Computed values

With optB86b-vdW on r2SCAN geometries, we obtain for vacancy-mediated migration of Pt in MoP (P$\bar{6}$m2) (substituting for P, as a complex with a vacant P site) (remark: not checked against measurements; activation energies built on it missed their lab check) a migration barrier (within the (001) plane) of 1.71 eV, a upper bound on the migration barrier (in all three dimensions) of 3.70 eV and a top of the highest hop in which the guest moves (above the lowest guest-vacancy pair) of 1.43 eV.
With r2SCAN, we obtain for a Zn atom (bonded to 5 O and 1 H; to 5 O without the defect; 2.25 Å from the defect) at interstitial H (charge -1; as H on metal; nearest metals Zn at 1.6 Å, Zn at 2.2 Å, Zn at 2.7 Å, In at 2.8 Å and Zn at 3.0 Å) in amorphous indium zinc oxide with an atomic In:Zn ratio of 2:1 (remark: such values missed their lab check; a learned potential made the glass; usually not the lowest form at this charge; includes a lasting rearrangement of the glass; the sign means little, as η is near 1) a quadrupole coupling C_Q of ⁶⁷Zn of 14.0 MHz and a field-gradient asymmetry η of 0.99.